r2SCAN run on amorphous In-Ga-Zn-O (In:Ga:Zn = 2:1:3), In atom (bonded to 6 O; 3.97 Å from the defect) at an O vacancy (charge +2; the missing O was bonded to 2 In and 1 Zn; nearest metals Zn at 2.4 Å, Zn at 2.6 Å, In at 2.7 Å, In at 3.0 Å and In at 3.1 Å) (remark: not checked against measurements; a learned potential made the glass; without the cell's charged background, about 0.2 eV higher per unit of positive charge; with the core hole its sign may differ) finished: initial-state In 1s binding-energy shift (relative to its element's mean in the defect-free film) = 0.05 eV, initial-state In 1s binding-energy shift (relative to the same atom without the defect) = -0.15 eV
r2SCAN+rVV10 run on Ge(111) with a monolayer of H (one on each outermost Ge atom), etch step (*Ge)2Ge(OH)2 + H2O(g) + H2O(g) → (*Ge)Ge(OH)3 + *GeH + H2O(g) (H2O breaking the Ge-Ge back bond, with a second H2O as the proton's relay; once the site has reacted with 1 H2O), cell area 1.25 nm² (remark: its k-points omit Γ, so the gap may be too wide) finished: highest occupied level of the slab (before the step, relative to vacuum) = -4.83 eV, lowest unoccupied level of the slab (before the step, relative to vacuum) = -3.28 eV, highest occupied level of the slab (after the step, with any gaseous product gone, relative to vacuum) = -4.80 eV